DFT results

Crystal	Space group	System	Method	Remark	Density of states N(E) averaged over approximately EF ± 0.2 eV [states/eV per atom]	Degree of spin polarisation around EF [%]
VNiLa2O6	R-3, no. 148	at 1.5 GPa	r2SCAN+rVV10	doubtful: the run may have ended in a false, metastable or unconverged electronic or spin state	0.467	-100